DFT results

In3AlGa2N6 (space group #8) / DFT (PBE) / harmonic mean of the directional hole effective masses 0.289 m_0
MgCrPBr (space group Pmm2) / DFT (PBEsol) / D(E) averaged from about 0.4 eV below to about 0.4 eV above EF 0.379 states/eV per atom / spin polarization around the Fermi energy 99.00 % / largest on-site spin moment 3.528 Bohr magnetons